1. Ag<sub>3</sub>ZnGa<sub>12</sub> (P4/mmm): DFT (r2SCAN) ⟨q<sub>Bader</sub>⟩(Ag) -0.19 e, ⟨q<sub>Bader</sub>⟩(Zn) 0.12 e, ⟨q<sub>Bader</sub>⟩(Ga) 0.04 e
2. MgCu<sub>8</sub>Ga<sub>3</sub> (P3m1): DFT (r2SCAN) ρλ along the worst axis 19.6 ×10⁻¹⁶ Ω m²
3. LaCu<sub>2</sub>AlSn (P4/nmm): DFT (r2SCAN) ⟨q<sub>Bader</sub>⟩(La) 1.48 e, ⟨q<sub>Bader</sub>⟩(Cu) -1.02 e, ⟨q<sub>Bader</sub>⟩(Al) 0.97 e, ⟨q<sub>Bader</sub>⟩(Sn) -0.41 e
4. Ni<sub>21</sub>Sb<sub>2</sub>P<sub>6</sub> (Fm-3m): DFT (r2SCAN) spectral reflectance R(λ) at 450 nm 49 %, spectral reflectance R(λ) at 550 nm 50 %, spectral reflectance R(λ) at 633 nm 47 %, spectral reflectance R(λ) at 650 nm 47 %